Simulation summary

Task: estimate the DFT-PBEsol result for PbAsO3 in Fm-3m.
Answer: calculated minimum vertical band gap 1.164 eV

Task: estimate the DFT (LDA) result for ordered GaSe0.625S0.375 in P3m1 (+1% biaxial strain in the (0001) plane).
Answer: calculated minimum vertical band gap 0.723 eV

Q: What does PW91 give for an isolated sheet of NiSBr?
A: The mean density of states in a window of roughly ±0.2 eV centred on EF is 0.630 states/eV per atom.

Task: estimate the PBE+U result for K2NbVO6 in P4/mmm.
Answer: largest atomic spin magnetic moment 0.000 Bohr magnetons

Q: What does PET-MAD-S 1.6 (machine-learned potential) give for NbW2Mo2 in Fmmm?
A: The minimum optical phonon frequency ω_min at the Γ point (imaginary modes negative) is 66.41 1/cm.

Q: What does DFT-PBE give for Ni3Sn4 in C2/m (+0.5% uniaxial strain along [010])?
A: The calculated bandgap is 0.00 eV.
Experimentally, unstrained Ni3Sn4 (C2/m) has a band gap of 0 eV (metallic, no gap).

Q: What does DFT-r2SCAN give for SnHg2Zn2S5 in Imm2?
A: The effective mass of electrons is 0.39 m_0.

Task: estimate the PBE+D3(BJ) result for rock-salt caesium chloride in Fm-3m (remark: doubtful).
Answer: mh* (harmonic average over directions) 1.875 m_0